With HSE, we obtain for the point defect Cr_Sn in tetragonal rutile stannic oxide (charge 0, spin 1, about D2h symmetry, nucleus: Sn with 6 O at 2.06 to 2.08 Å, 3.69 Å from the atom with the most spin, mean of 4 alike) (remark: the isotropic part lacks core polarization) an isotropic ¹¹⁹Sn hyperfine coupling constant A_iso of -27.1 MHz and an anisotropic ¹¹⁹Sn hyperfine coupling constant b (A∥ = a + 2b) of -1.16 MHz.